bixbyite Y2O3, Zr_Y-Ca_Y associate, charge +1, spin 1/2, on the Y site with 6 O at a mean 2.28 Å and the Y site with 6 O at a mean 2.28 Å, about C1 symmetry, nucleus: Zr with 6 O at 2.07 to 2.22 Å, part of the defect, 5.59 Å from the atom with the most spin by DD-PBE0 on HSE06 geometries (remark: the isotropic part lacks core polarization) → axial hyperfine parameter b of ⁹¹Zr (defined by A∥ = a + 2b) -0.04 MHz
the aqueous half-reaction [GeF2(OH)2(H2O)2] + 2 e⁻ ⇌ [GeOF2]²⁻ + 3 H2O by ωB97M-V/SMD//B3LYP-D4 with 12 explicit outer waters plus a DLPNO-CCSD(T) correction found without them (remark: the method's mean absolute error on like measurements is 0.08 V) → standard electrode potential vs SHE -0.62 V
unterminated a-Al2O3 slab, etch step CH3F(g) → CH3 (on 1 O) + F (on 1 Al), with the surface's O-Al and O-Al formed, and O-Al parted (CH3F breaking its C-F bond), 1.11 nm² supercell by HSE06-D3(BJ)//r2SCAN+rVV10 (remark: not checked against measurements; one patch of a glass that a learned potential made) → pre-reaction adsorption energy (negative = favorable) -0.83 eV, reaction energy from separated reactants to product -2.05 eV
zinc-blende ZnTe, Sb_Zn center, total magnetization (μB): 0 for q = +1, 1 for q = 0 by DD-r2SCAN (remark: other motions may carry the capture; one vibration describes it poorly; such barriers missed their lab check, and real ones can be far lower) → Marcus barrier for valence-band hole capture by the 0 charge state 0.15 eV
zinc-blende ZnS, Al_i center by r2SCAN (remark: this charge state isn't settled) → r_min(Al–S), charge state q = -1 2.24 Å
bare Ge(100) in the p(2×2) buckled-dimer reconstruction, surface Ge atom (bonded to 3 Ge, and to Al of the adsorbate; 0.2 Å below the adsorbate-free surface's top heavy atom; one of 2 alike) beside the adsorbed product of the step AlMe3 → AlMe2* + Me*, adsorbate coverage of 0.78 per nm² by PBEsol ΔSCF on r2SCAN+rVV10 geometries (remark: its lab check passed, but had no case like this; a 3p hole stands in for the 3d one; the product may have lower forms) → Ge 3d5/2 core ionization energy (relative to the vacuum level of the surface with no adsorbate, calibrated using one experimental peak) 33.31 eV, ΔEB(Ge 3d5/2) relative to the substrate line -0.51 eV
the reaction N2H4* → 2 NH2* on Ir(111) precovered with 2.9 CH2CHCH2 per nm², 1.03 nm² cell by RPBE//rev-vdW-DF2 (remark: the layer rearranges into a higher form than its reference, and a lower one may exist; any barrier to entering the layer is left out) → transition-state energy relative to the gas-phase reactant 0.54 eV
α-GaN, Mn_Ga-Ge_Ga associate, charge 0, spin 5/2, about C1 symmetry, nucleus: Ge with 4 N at 1.83 to 1.89 Å, part of the defect, 3.21 Å from the atom with the most spin by PBEsol on HSE06 geometries (remark: the isotropic part lacks core polarization) → isotropic hyperfine coupling A_iso of the ⁷³Ge nucleus -2.52 MHz, b(⁷³Ge) (hyperfine tensor with A∥ = a + 2b) -0.07 MHz
the reaction Hf(HN(CH3)2)(N(CH3)2)3(NH2)* → Hf(N(CH3)2)3(NH2)* + HN(CH3)2* on Hf/N-terminated HfN(100) by optB88-vdW//rev-vdW-DF2 (remark: this method puts whole depositions too far uphill) → reaction energy with each species adsorbed separately -0.72 eV
rutile TiO2 with 1 Ga for Ti and 1 P for Ti in 16 formula units, lowest arrangement found, stress-free, space group P1, the ideal rutile cell's axes a ≤ b by PBEsol on r2SCAN+rVV10 geometries (remark: this method missed its lab check; the rutile cell can't hold a distortion that may lower it) → optical dielectric constant along the a axis 6.39, high-frequency dielectric constant along b 6.45, high-frequency dielectric constant along c 7.69
Pb2ZrTiO6 in R3m, Pd on Pb's site, on the 3a site with 9 O neighbours at a mean 2.77 Å by r2SCAN (remark: a lower state may be missing; the spin is unsure) → number of unpaired electrons in the +1 charge state 1, number of unpaired electrons in the 0 charge state 0.0, number of unpaired electrons in the -1 charge state 1, number of unpaired electrons in the -2 charge state 0.0, Pd local moment for q = -1 (PAW sphere) 0.69 μB
α-cristobalite SiO2(101) with 4.9 single silanols per nm², etch step (*CH2)SiF2(CH3) + HF(g) + NH3(g) → *CH3 + NH3(g) + SiF3(CH3)(g) (HF breaking the last Si-C back bond, with NH3 as the proton's relay), 1.63 nm² cell by rev-vdW-DF2//r2SCAN+rVV10 (remark: not checked against measurements; a proton is already shared or passed in the adsorbed state) → total adsorption energy of the two co-adsorbed reactants (negative for exothermic adsorption) -1.67 eV